Calculated properties

DD-PBE0 on HSE06 geometries predicts that a nearest-neighbor B_{N}–Si_{B} pair in h-boron nitride in P63/mmc (at the measured lattice, charge 0, spin 1/2, about Cs symmetry, nucleus: B with 2 B at 1.61 Å and 1 Si at 1.76 Å, part of the defect and with the most spin) has an isotropic ¹¹B hyperfine coupling constant of 241 MHz, a b(¹¹B) (A∥ = a + 2b) of 23.1 MHz, a boron-11 quadrupole coupling constant (QCC) of 3.37 MHz and a Voronoi atomic spin population ρ of 0.486 electrons.